Simulation summary

| Crystal | System | Method | Result |
|---|---|---|---|
| sixth intermediate in the aqueous cleavage of the Si-N bond of Si(NH2)3-NHSiH3 (a cluster model of silicon nitride) by H2SO4 | 3 further explicit waters, etchant at 1 mol/L, its parts already together, associative path; at this point: adduct | B3LYP-D4/C-PCM | Si–N(leaving group) distance 1.979 angstrom |
| third intermediate in the aqueous cleavage of the Si-N bond of Si(NH2)2-NH in the ring Si(NH2)2NH(SiH2NH)3 (a cluster model of silicon nitride) by HF | 3 further explicit waters, etchant at 1 mol/L, associative path; at this point: adduct | B3LYP-D4/C-PCM | Si–N(leaving group) distance 2.102 angstrom; new-bond length d(Si–F) 1.717 angstrom; angle between the newly formed bond and the leaving-group bond 175 deg |
| second TS along the Si-N cleavage path for the reaction of H3PO4 with the silicon nitride model cluster Si(NHSiH3)F2-NHSiH3 (solvent: water) | 3 further explicit waters, etchant at 1 mol/L, associative path; at this point: 2 H transfers | B3LYP-D4/C-PCM | Si–N(leaving group) distance 1.788 angstrom; magnitude of the imaginary wavenumber 568 cm⁻¹ |
| the second intermediate in the aqueous cleavage of the Si-N bond of Si(NHSiH3)2(OH)-NHSiH3 (a cluster model of silicon nitride) by water (helped by NH4⁺) | 3 further explicit waters, etchant at 1 mol/L, associative path; at this point: adduct | B3LYP-D4/C-PCM | Si–N(leaving group) distance 2.130 angstrom |
| the transition state of the gas-phase reaction Si(CH3)3(N(CH3)2) + cyclo[OSiH2OSiH2OSiH2] → Si(CH3)3(OSiH2OSiH2OSiH2N(CH3)2) | singlet path; second reactant: a molecular model of a siloxane ring of three Si; surface modeled: silica | ωB97X-D3(BJ) | r(Si–N) for the bond being formed 1.85 angstrom; MBO of the forming Si–N bond 0.78 |
| Si(NH2)3-NHSi(NH2)3(aq) | prior to attack on the bond marked by the dash | B3LYP-D4/C-PCM | Si–N(leaving group) distance 1.728 angstrom |
| fourth transition state in the aqueous cleavage of the Si-N bond of Si(NH2)2F-NH2 (a cluster model of silicon nitride) by water (helped by H3PO4) | 3 further explicit waters, etchant at 1 mol/L, associative path; at this point: Si-O forms and H transfer | B3LYP-D4/C-PCM | Si–N(leaving group) distance 1.875 angstrom; magnitude of the imaginary wavenumber 115 cm⁻¹; bond-forming Si–O distance 2.722 angstrom; ∠(incoming group···central atom–leaving group) 71 deg |
| intermediate in the aqueous cleavage of the Si-N bond of Si(OH)3-NH2 (a cluster model of silicon nitride) by water (helped by F⁻) | 3 further explicit waters, etchant at 1 mol/L, associative path; at this point: adduct | B3LYP-D4/C-PCM | Si–N(leaving group) distance 1.957 angstrom |
| second transition state in the aqueous cleavage of the Si-N bond of Si(NHSiH3)(OH)2-NHSiH3 (a cluster model of silicon nitride) by F⁻ | 3 further explicit waters, etchant at 1 mol/L, associative path; at this point: H transfer | B3LYP-D4/C-PCM | Si–N(leaving group) distance 1.905 angstrom; magnitude of the imaginary wavenumber 950 cm⁻¹ |
| the second transition state in the aqueous cleavage of the Si-N bond of Si(NH2)2F-NHSiH3 (a cluster model of silicon nitride) by HF2⁻ with NH4⁺ | 3 further explicit waters, etchant at 1 mol/L, its parts already together, associative path; at this point: H transfer | B3LYP-D4/C-PCM | Si–N(leaving group) distance 1.709 angstrom; magnitude of the imaginary wavenumber 1063 cm⁻¹ |
| transition state 3 for aqueous-phase rupture of the Si–N bond by H₂O with NH3 assistance in a SiF3-NHSiH3 cluster representing silicon nitride | 3 further explicit waters, etchant at 1 mol/L, associative path; at this point: H transfer | B3LYP-D4/C-PCM | Si–N(leaving group) distance 1.822 angstrom; magnitude of the imaginary wavenumber 442 cm⁻¹ |
| second transition state in the aqueous cleavage of the Si-N bond of Si(OSiH3)2(NH2)-NHSiH3 (a cluster model of silicon oxynitride) by acid hydrolysis with H3O⁺ | 3 further explicit waters, etchant at 1 mol/L, associative path; at this point: H transfer | B3LYP-D4/C-PCM | Si–N(leaving group) distance 1.735 angstrom; magnitude of the imaginary wavenumber 270 cm⁻¹ |
| third transition state in the aqueous cleavage of the Si-N bond of SiF2-NH in the ring SiF2NH(SiH2NH)2 (a cluster model of silicon nitride) by OH⁻ | 3 further explicit waters, etchant at 1 mol/L, associative path; at this point: Si-N breaks and H transfer | B3LYP-D4/C-PCM | Si–N(leaving group) distance 2.136 angstrom; magnitude of the imaginary wavenumber 694 cm⁻¹ |
| TS3 of the aqueous Si(NHSiH3)3-NH2 + OH⁻ reaction (Si–N cleavage, cluster model of SiN_x) | 3 further explicit waters, etchant at 1 mol/L, associative path; at this point: Si-N breaks and H transfer | B3LYP-D4/C-PCM | Si–N(leaving group) distance 2.217 angstrom; magnitude of the imaginary wavenumber 453 cm⁻¹ |
| fourth transition state in the aqueous cleavage of the Si-N bond of Si(OH)2F-NHSiH3 (a cluster model of silicon nitride) by F⁻ | 3 further explicit waters, etchant at 1 mol/L, associative path; at this point: Si-N breaks | B3LYP-D4/C-PCM | Si–N(leaving group) distance 2.339 angstrom; magnitude of the imaginary wavenumber 182 cm⁻¹ |
| the fifth intermediate in the aqueous cleavage of the Si-N bond of Si(NH2)2F-NH2 (a cluster model of silicon nitride) by acid hydrolysis with H3O⁺ | 3 further explicit waters, etchant at 1 mol/L, associative path; at this point: adduct | B3LYP-D4/C-PCM | Si–N(leaving group) distance 1.955 angstrom |
| third intermediate in the aqueous cleavage of the Si-N bond of Si(NH2)2(OH)-N(SiH3)2 (a cluster model of silicon nitride) by acid hydrolysis with H3O⁺ | 3 further explicit waters, etchant at 1 mol/L, associative path; at this point: adduct | B3LYP-D4/C-PCM | Si–N(leaving group) distance 1.797 angstrom |
| the second transition state in the aqueous cleavage of the Si-N bond of Si(NHSiH3)3-NH2 (a cluster model of silicon nitride) by water (helped by acetic acid) | 3 further explicit waters, etchant at 1 mol/L, associative path; at this point: H transfer | B3LYP-D4/C-PCM | Si–N(leaving group) distance 2.051 angstrom; magnitude of the imaginary wavenumber 690 cm⁻¹ |
| gas-phase ligand exchange Ru(Me-amd)2(CO)2 + SiH2Cl2 → Ru(Me-amd)Cl(CO)2 + SiH2ClN(C(CH3)(NCH3))(CH3) | Me-amd: N,N'-dimethylacetamidinate | ωB97X-D3(BJ) | d(Si–N) of the new bond in the second product 1.79 angstrom; Si-N Mayer BO (bond formed, product 2) 1.37; Hirshfeld partial charge q(Si) in the second product 0.33 e |
| the second intermediate in the aqueous cleavage of the Si-N bond of Si(NHSiH3)3-NH2 (a cluster model of silicon nitride) by OH⁻ | 3 further explicit waters, etchant at 1 mol/L, associative path; at this point: adduct | B3LYP-D4/C-PCM | Si–N(leaving group) distance 2.153 angstrom; new-bond length d(Si–O) 1.663 angstrom; angle between the newly formed bond and the leaving-group bond 87 deg |
| second TS along the Si-N cleavage path for the reaction of HCl with the silicon nitride model cluster SiF3-N(SiH3)2 (solvent: water) | 3 further explicit waters, etchant at 1 mol/L, its parts already together, associative path; at this point: H transfer | B3LYP-D4/C-PCM | Si–N(leaving group) distance 1.729 angstrom; magnitude of the imaginary wavenumber 517 cm⁻¹ |
| second transition state in the aqueous cleavage of the Si-N bond of Si(NH2)2-NH in the ring Si(NH2)2NH(SiH2NH)2 (a cluster model of silicon nitride) by water | 3 further explicit waters, in pure water, associative path; at this point: H transfer | B3LYP-D4/C-PCM | Si–N(leaving group) distance 1.928 angstrom; magnitude of the imaginary wavenumber 979 cm⁻¹ |
| the second transition state in the aqueous cleavage of the Si-N bond of SiF3-N(SiH3)2 (a cluster model of silicon nitride) by HF with H3PO4 | 3 further explicit waters, etchant at 1 mol/L, its parts already together, associative path; at this point: 2 H transfers | B3LYP-D4/C-PCM | Si–N(leaving group) distance 1.800 angstrom; magnitude of the imaginary wavenumber 911 cm⁻¹ |
| first transition state in the aqueous cleavage of the Si-N bond of Si(NH2)3-NH2 (a cluster model of silicon nitride) by OH⁻ with N(CH3)4⁺ | 3 further explicit waters, etchant at 1 mol/L, its parts already together, associative path; at this point: Si-O forms | B3LYP-D4/C-PCM | Si–N(leaving group) distance 1.764 angstrom; magnitude of the imaginary wavenumber 158 cm⁻¹; bond-forming Si–O distance 2.446 angstrom; ∠(incoming group···central atom–leaving group) 81 deg |